| Compound | Symmetry | Case | Method | Remark | ΔEf [eV] |
|---|---|---|---|---|---|
| HfSnSe2Te2 | P-3m1 | neutral Te-on-Sn antisite defect, 24-atom cell, from the pure elements | HSE06+D3(BJ) | doubtful: it includes the strain energy of another functional's geometry | 1.4 |
| Hf2ZrSn2Se10 | P-1 | neutral Sn-site vacancy, 30-atom cell, from the pure elements | LDA | doubtful: it includes the strain energy of another functional's geometry | 3.5 |